DFT results

| crystal | case | functional | remark | EFS − E(site⁰) − E(NH3, gas) [eV] |
|---|---|---|---|---|
| normal As–As bond in the vicinity of the GaAs(001)/Al2O3 interface (GaAs with As termination) | 1.0 Å into the GaAs from interface 1, the upper As-terminated (001) face of GaAs against Al2O3, total charge 0, reaction: As-As + NH3 → As-NH2 + H-As | HISS | one path at one site in one model; the products have a lower arrangement; not checked against measurements | 1.52 |